Simulation summary

crystal  system  method  remark  result
amorphous SiO2 surface with an OH density of 4.1 nm⁻²  reaction O-H* + RuO4 → O-RuO3(OH)* at a full inhibitor layer of pivalic acid (bound by tBuCOOH + OH* → C5H9O2* + H2O; 2.8 per nm²), less one molecule per cell,, 1.45 nm² surface unit cell  r2SCAN+rVV10  one patch of a glass that a learned potential made; the slab has a lower form  net Bader charge of the reacting H atom at the TS 0.65 e; net Bader charge of the reacting Ru atom at the TS 2.43 e
amorphous Si3N4 with 4.3 NH2 and 4.3 NH per nm²  reaction N-H* + HfCl4 → N-HfCl3* + HCl at a full inhibitor layer of trichloro(propyl)silane (bound by Si(nPr)Cl3 + H* → SiC3H7Cl2* + HCl; 2.6 per nm²), less one molecule per cell,, 1.16 nm² cell  r2SCAN+rVV10  an unconfirmed saddle; one patch of a glass that a learned potential made; the slab has a lower form  net Bader charge of the reacting H atom at the TS 0.32 e; net Bader charge of the reacting Hf atom at the TS 2.46 e; net Bader charge of the reacting Cl atom at the TS -0.34 e
amorphous HfO2 surface with an OH density of 6.7 nm⁻²  reaction O-H* + Hf(MeCp)2Me(OMe) → O-Hf(MeCp)2Me* + MeOH (Hf(MeCp)2Me(OMe) = methoxo(methyl)bis(methylcyclopentadienyl)hafnium) at a full inhibitor layer of butanethiol (bound by BuSH + OH* → C4H9S* + H2O; 3.3 per nm²), less one molecule per cell,, 1.19 nm² surface unit cell  r2SCAN+rVV10  one patch of a glass that a learned potential made  net Bader charge of the reacting H atom at the TS 0.63 e; net Bader charge of the reacting Hf atom at the TS 2.31 e